Computed values

compound, symmetry, system, theory, result, lab value
PtCuAl₄, I422, "In_{Al}, site fraction 1/16", GGA-PBE, a-axis length 6.177 Å; cell length c 5.024 Å; average bond length at the dopant site (15 nearest neighbors) 3.071 Å; ΔV_atom/V_atom 1.978 %, -
WC-type tantalum carbide, -, -, GGA-PBEsol, a-axis length 3.022 Å; cell length c 2.860 Å; D_calc 14.17 g/cm³; mean nearest-neighbour distance 2.256 Å; mean interatomic distance between tantalum and its 6 nearest neighbouring atoms 2.256 Å, "TaC (fcc, Fm-3m): density = 14.5 g/cm³"
Ru₅Rh, Pmm2, "Pt_{Ru} (site 4 of 7), 10% Pt substitution", GGA-PBE, a-axis length 2.729 Å; unit-cell parameter b 12.97 Å; cell length c 4.732 Å; average bond length at the dopant site (12 nearest neighbors) 2.729 Å; ΔV_atom/V_atom 1.141 %, -
ScZn₁₂, C2/m, -, GGA-PBEsol, a-axis length 10.02 Å; unit-cell parameter b 8.635 Å; cell length c 5.075 Å, -